triclinic Ca8Mo15O32Te (P1, no. 1) by r2SCAN+U -> formation energy -2.3 eV/atom
triclinic CoSi15C8N32 (P1, no. 1) by r2SCAN meta-GGA -> formation energy -0.7 eV/atom
tetragonal Bi4ZnPr2 (P-4m2, no. 115) by r2SCAN+rVV10 -> formation energy -0.7 eV/atom
orthorhombic MoYO3 (Pnma, no. 62) by r2SCAN+U -> formation energy -3.0 eV/atom
Ba8Sr7Bi8PdIn8O48 (P1) by B3LYP -> formation energy -1.9 eV/atom
cubic ZnY2O4 (Fd-3m, no. 227) by r2SCAN meta-GGA -> formation energy -3.0 eV/atom
cubic spinel Ga2ZnO4 by r2SCAN+U+rVV10 -> formation energy -2.1 eV/atom
cubic Hg27OS26 (F-43m, no. 216) by HSEsol -> formation energy -0.3 eV/atom
NiSn (P63/mmc) by r2SCAN meta-GGA -> formation energy -0.2 eV/atom [expt.: NiSn (phase not stated): formation enthalpy = -62.7 kJ/mol (298 K)]
monoclinic SnGa2Mn2 (C2/m, no. 12) by r2SCAN meta-GGA -> formation energy 0.0 eV/atom
monoclinic Bi2BaO4 (C2/m, no. 12) by HSEsol -> formation energy -1.7 eV/atom
hexagonal Bi2TcY6 (P-62m, no. 189) by r2SCAN meta-GGA -> formation energy -0.6 eV/atom
olivine-type Ca2GeO4 by r2SCAN+U -> formation energy -2.9 eV/atom
LaRuSi3 (I4mm) by r2SCAN meta-GGA -> formation energy -0.7 eV/atom
orthorhombic ordered Sr0.75Ca0.25S (Cmmm, no. 65) by HSE06 hybrid DFT -> formation energy -2.3 eV/atom
MnFeB (C2/m) by r2SCAN meta-GGA -> formation energy -0.2 eV/atom
cubic SnNi4Sc (F-43m, no. 216) by r2SCAN meta-GGA -> formation energy -0.4 eV/atom
K2Zn5As4 (Cmcm) by r2SCAN+rVV10 -> formation energy -0.4 eV/atom
orthorhombic Cu5Pt5Sr2 (Pmmm, no. 47) by r2SCAN meta-GGA -> formation energy -0.5 eV/atom
hexagonal Ti3InN2 (P6_3/mmc, no. 194) by r2SCAN meta-GGA -> formation energy -1.4 eV/atom
hexagonal AlTi2N (P6_3/mmc, no. 194) by r2SCAN meta-GGA -> formation energy -1.3 eV/atom
rhombohedral Bi7Ca12Ge12SbO48 (R3, no. 146), non-spin-polarized by r2SCANh -> formation energy -2.2 eV/atom
orthorhombic Ca2RbAs5 (Cmc2_1, no. 36) by r2SCAN+rVV10 -> formation energy -0.8 eV/atom
3R-NbS2 by r2SCAN+rVV10 -> formation energy -1.2 eV/atom [expt.: NbS2 (phase not stated): formation enthalpy = -356 kJ/mol (298.15 K)]